DD-r²SCAN gives Au_Zr in m-zirconia (net spin 0 μB at charge +1 and 1 μB at charge 0) (remark: one charge is never the lowest (negative U); one vibration describes it poorly; such values missed their lab check) an effective phonon energy (charge +1, along the +1/0 configuration coordinate) of 87 meV, a Huang Rhys factor (charge 0, from the geometry of charge +1) of 88 and an effective phonon energy (charge 0, along the +1/0 configuration coordinate) of 30 meV.